crystal, symmetry, system, theory, remark, result
Al3Hf, I4/mmm, "free-standing 0.7 nm thick (112) film, D022 structure, 3 atomic layers, 300 K, current along [11-1]", PBEsol + non-self-consistent spin-orbit coupling on rescaled r²SCAN geometries, not checked against measurements, conductance per unit width in the ballistic limit (Fermi energy shifted by -0.2 eV) 3.80 G₀/nm; conductance per unit width in the ballistic limit (Fermi energy shifted by -0.1 eV) 3.98 G₀/nm; conductance per unit width in the ballistic limit (Fermi energy shifted by +0.1 eV) 3.74 G₀/nm; conductance per unit width in the ballistic limit (Fermi energy shifted by +0.2 eV) 4.33 G₀/nm
TiSi2, Fddd, "free-standing 1.24 nm thick (111) film, with a the shortest axis and c the longest, 20 atomic layers, both faces Si-terminated and cut 0.28 Å above the next Si layer, with 4.4 F atoms/nm² adsorbed in an ordered layer on the top face, 300 K, current along [1-10]", DFT-r2SCAN, not checked against measurements, conductance per unit width in the ballistic limit 6.73 G₀/nm; ballistic conductance per unit cross-sectional area 0.420 ×10¹⁵ S/m²; conductance per unit cross section relative to bulk in the ballistic limit 0.676; conductivity relative to bulk at the same constant relaxation time 0.296
CoSi, P213, "self-supporting film (orientation (110), thickness 0.62 nm), N = 12 layers, Si-terminated both sides, cleaved 0.58 Å above the next mixed Co/Si layer, O coverage 3.7 atoms/nm² (ordered, top face only), T = 300 K, current ∥ [1-10]", RPBE on rescaled r²SCAN geometries, not checked against measurements; functionals differ widely on its moments, conductance per unit width in the ballistic limit (Fermi energy shifted by -0.2 eV) 1.57 G₀/nm; conductance per unit width in the ballistic limit (Fermi energy shifted by -0.1 eV) 2.38 G₀/nm; conductance per unit width in the ballistic limit (Fermi energy shifted by +0.1 eV) 2.76 G₀/nm; conductance per unit width in the ballistic limit (Fermi energy shifted by +0.2 eV) 2.98 G₀/nm
TaN, Fm-3m, "self-supporting film (orientation (100), thickness 0.66 nm), 3-atomic-layer film with current flowing along [011] at 300 K", RPBE on rescaled r²SCAN geometries, not checked against measurements, conductance per unit width in the ballistic limit 15.0 G₀/nm; ballistic conductance per unit cross-sectional area 1.75 ×10¹⁵ S/m²; conductance per unit cross section relative to bulk in the ballistic limit 1.08; conductivity relative to bulk at the same constant relaxation time 0.781